Computed values

r2SCAN gives cubic CeY3N4 [Pm-3m] a formation energy per atom of -1.9 eV per atom.
r2SCAN gives hexagonal CsSc4As2Te3 [P-6m2] a formation energy per atom of -1.5 eV per atom.
r2SCAN gives orthorhombic ThRu3 [Cmcm] a density of 12.25 g/cm^3, an energy relative to competing phases of 132 meV/atom, an E_coh per atom of 6.35 eV per atom and a density of states at the Fermi energy of 0.70 per eV per atom.
r2SCAN gives tetragonal LiMgCuAl [I-4m2] an elastic shear modulus of 53 GPa and an elastic modulus (E) of 128 GPa.
HSE06, as a correction to r2SCAN+rVV10 gives the (0001) surface of Al2GeS4 [P-3m1] a HSE06 ionisation potential (IP) of 4.94 eV and a HSE06 electron affinity of 3.01 eV.
HSE06 gives CsBiMo2O8 [Pccm] a theoretical electronic band gap of 3.5 eV.
r2SCAN predicts that La2Th3Ge3C [P63/mcm] has a volume per atom of 26 Å³ per atom.
r2SCAN+rVV10 gives hexagonal Nb16Sn5C12 [P-6m2] a formation energy per atom of -0.6 eV per atom.
r2SCAN predicts that antiperovskite Fe3PtN has a density of 10.99 g/cm^3, an energy relative to competing phases of -7 meV/atom, an E_coh per atom of 5.11 eV per atom and a density of states at the Fermi energy of 0.66 per eV per atom.
r2SCAN predicts that tetragonal Y4AlSi3 [I4/mcm] has a K_0 of 79 GPa.
HSE06 predicts that rhombohedral magnesium hafnate [R-3] has a theoretical electronic band gap of 6.8 eV.
r2SCAN+rVV10 predicts that the (100) facet of triclinic Li4Cd2Sn2SeS7 [P1] (remark: about 0.4 eV less on a face of like energy) has an ionisation potential from a semi-local functional of 6.61 eV and an electron affinity χ from a semilocal functional of 4.42 eV.